According to r2SCAN+rVV10 with HSE06 band edges, HfSiS(001) (P4/nmm)/Mg3BN3(10-12) (P63/mmc) (remark: this method failed a lab check: a barrier's change between two metals on one substrate) has an electron barrier of 0.50 eV and a hole barrier of 2.08 eV.
According to r2SCAN with HSE06 band edges, ScPt/diamond(001) (remark: this method failed its lab check) has an electron barrier of 4.28 eV and a hole barrier of 1.02 eV.
According to r2SCAN+rVV10 with HSE06 band edges, HfSi2(010) (Cmcm)/GeTe(11-20) (R3m) (remark: this method failed a lab check: a barrier's change between two metals on one substrate) has an electron barrier of 0.56 eV.
At the r2SCAN with HSE06 band edges level, TiN on diamond(111) (remark: this method failed its lab check) shows an electron barrier of 4.30 eV and a hole barrier of 1.00 eV.
According to r2SCAN+rVV10 with HSE06 band edges, P4/mmm TaRu(110) on P-1 Te3SeO8(001) (remark: this method failed a lab check: a barrier's change between two metals on one substrate) has an electron barrier of 1.68 eV and a hole barrier of 2.23 eV.
At the r2SCAN+rVV10 with HSE06 band edges level, TaN(100) (Fm-3m)/GdGaO3(001) (Pnma) (remark: this method failed a lab check: a barrier's change between two metals on one substrate; 4f levels left out) shows an electron barrier of 1.34 eV and a hole barrier of 4.48 eV.
According to r2SCAN with HSE06 band edges, PtPb4/AlGaAs2(001) (remark: this method failed its lab check) has an electron barrier of 1.14 eV and a hole barrier of 0.60 eV.
At the r2SCAN+rVV10 with HSE06 band edges level, YSi(010) (Cmcm)/SnS2(0001) (P-3m1) (remark: this method failed a lab check: a barrier's change between two metals on one substrate) shows an electron barrier of 0.31 eV and a hole barrier of 1.97 eV.
According to r2SCAN with HSE06 band edges, Tl/BeTe(001) (remark: this method failed a lab check: a barrier's change between two contacts on one III–V crystal; this method failed a lab check: a barrier's change between two nitrides or other such compounds on Si or Ge) has an electron barrier of 2.13 eV and a hole barrier of 0.27 eV.
At the r2SCAN with HSE06 band edges level, HfSi on O-terminated diamond(111) (remark: this method failed its lab check) shows an electron barrier of 3.61 eV and a hole barrier of 1.69 eV.
At the r2SCAN+rVV10 with HSE06 band edges level, NbSe2(0001) (P63/mmc)/WS2(0001) (P63/mmc) (remark: this method failed a lab check: a barrier's change between two metals on one substrate) shows an electron barrier of 1.36 eV and a hole barrier of 0.14 eV.
According to r2SCAN with HSE06 band edges, RhO2/CdS(0001) (remark: this method failed its lab check) has an electron barrier of 0.67 eV and a hole barrier of 1.49 eV.
According to r2SCAN+rVV10 with HSE06 band edges, V3B4(001) (Immm)/TiO2(100) (P42/mnm) (remark: this method failed a lab check: a barrier's change between two metals on one substrate) has an electron barrier of 0.48 eV and a hole barrier of 2.89 eV.
At the r2SCAN+rVV10 with HSE06 band edges level, Zr5Te4(100) (I4/m)/MgSe2(110) (Pa-3) (remark: this method failed a lab check: a barrier's change between two metals on one substrate) shows an electron barrier of 1.39 eV and a hole barrier of 1.27 eV.
At the r2SCAN+rVV10 with HSE06 band edges level, Ru5Si3(010) (Pbam)/BaZrO3(100) (Pm-3m) (remark: this method failed a lab check: a barrier's change between two metals on one substrate) shows an electron barrier of 1.57 eV and a hole barrier of 3.11 eV.
At the r2SCAN+rVV10 with HSE06 band edges level, C(0001) (P63/mmc)/BN(0001) (P63/mmc) (remark: this method failed a lab check: a barrier's change between two metals on one substrate) shows an electron barrier of 3.48 eV and a hole barrier of 2.03 eV.
At the r2SCAN+rVV10 with HSE06 band edges level, HoMg(110) (Pm-3m)/AlSb(110) (F-43m) (remark: this method failed a lab check: a barrier's change between two metals on one substrate; 4f levels left out) shows an electron barrier of 0.82 eV and a hole barrier of 0.74 eV.
According to r2SCAN+rVV10 with HSE06 band edges, Nb2Se3(10-1) (P21/m)/La2O3(0001) (P-3m1) (remark: this method failed a lab check: a barrier's change between two metals on one substrate) has an electron barrier of 2.63 eV and a hole barrier of 2.65 eV.
According to r²SCAN, the NiSi2(110)/Si(110) interface (remark: an idealized interface; this method failed its lab check) has an electron barrier of 0.33 eV and a hole barrier of 0.45 eV.
At the r2SCAN+rVV10 with HSE06 band edges level, Nb3Te(110) (Pm-3n)/La2Hf2O7(110) (Fd-3m) (remark: this method failed a lab check: a barrier's change between two metals on one substrate) shows an electron barrier of 1.42 eV and a hole barrier of 4.48 eV.
According to r2SCAN with HSE06 band edges, PtGe2/SiGe(001) has an electron barrier of 0.87 eV and a hole barrier of 0.17 eV.
According to r2SCAN with HSE06 band edges, CoSi2/InP(110) (remark: this method failed a lab check: a barrier's change between two contacts on one III–V crystal; this method failed a lab check: a barrier's change between two nitrides or other such compounds on Si or Ge) has an electron barrier of 0.43 eV and a hole barrier of 0.90 eV.
At the r2SCAN with HSE06 band edges level, CaMg2 on GaN(0001) (remark: this method failed its lab check) shows an electron barrier of 0.74 eV and a hole barrier of 2.42 eV.
At the r2SCAN with HSE06 band edges level, TaSi2 on ZnSe(110) (remark: this method failed a lab check: a barrier's change between two contacts on one III–V crystal; this method failed a lab check: a barrier's change between two nitrides or other such compounds on Si or Ge) shows an electron barrier of 0.94 eV and a hole barrier of 1.35 eV.
According to r2SCAN+rVV10 with HSE06 band edges, the ScN(001) (rock salt type)–CuPd(110) interface has an electron barrier of 0.03 eV.
At the r2SCAN+rVV10 with HSE06 band edges level, single-layer Sb2Te3 in contact with Tl(0001) (remark: this method failed a lab check: a barrier's change between two contacts, against spectra) shows an electron barrier of -0.329 eV and a hole barrier of 1.063 eV.
At the r2SCAN with HSE06 band edges level, CaSi on CdTe(110) (remark: this method failed a lab check: a barrier's change between two contacts on one III–V crystal; this method failed a lab check: a barrier's change between two nitrides or other such compounds on Si or Ge) shows an electron barrier of -0.27 eV and a hole barrier of 1.51 eV.
According to r2SCAN+rVV10 with HSE06 band edges, P63/mmc Os(10-10) on Pm-3m BaZrO3(100) (remark: this method failed a lab check: a barrier's change between two metals on one substrate) has an electron barrier of 2.06 eV and a hole barrier of 2.62 eV.
According to r2SCAN+rVV10 with HSE06 band edges, TaN(100) (Fm-3m)/Ba2CaWO6(110) (I4/m) (remark: this method failed a lab check: a barrier's change between two metals on one substrate) has an electron barrier of 0.28 eV and a hole barrier of 3.96 eV.
At the r2SCAN+rVV10 with HSE06 band edges level, ZrN(100) (Fm-3m)/Cu2HgSiSe4(010) (Pmn21) (remark: this method failed a lab check: a barrier's change between two metals on one substrate) shows an electron barrier of 0.37 eV and a hole barrier of 0.67 eV.
According to r2SCAN+rVV10 with HSE06 band edges, Mo2N(001) (I41/amd)/ZrO2(111) (Fm-3m) (remark: this method failed a lab check: a barrier's change between two metals on one substrate) has an electron barrier of 1.05 eV and a hole barrier of 3.94 eV.
According to r2SCAN+rVV10 with HSE06 band edges, TiAl(110) (P4/mmm)/LaBr3(10-11) (P63/m) (remark: this method failed a lab check: a barrier's change between two metals on one substrate) has an electron barrier of 1.04 eV and a hole barrier of 3.36 eV.